DFT results

Calculations on a thermal ALD recipe for PtSi (pulse order: Pt(CH$_3$)$_2$(CO)$_2$, Si$_3$H$_8$) on PtSi(011) with Si surface termination (b < a < c cell) (doses: 10 Pa for 2 s then 100 Pa for 10 s, with 5 s purges) with a mean-field microkinetic model on rev-vdW-DF2 (worse than guessing on published processes) (remark: this model missed its lab check; growth from the precursor alone may be false; the model has no sink for the precursor's carbon, so any that stays limits growth; saturation is unsure, as dense layers rebuild the surface; by-products leave only because the model's crowding weakens their binding; unlimited, CVD-like growth from an endless supply of gas, with solid C favoured) yield a net Pt GPC at 300 °C of 0.76 atoms/nm², a net Si GPC at 300 °C of 0.76 atoms/nm², a net Pt GPC at 400 °C of 5.6 atoms/nm² and a net Si GPC at 400 °C of 5.6 atoms/nm².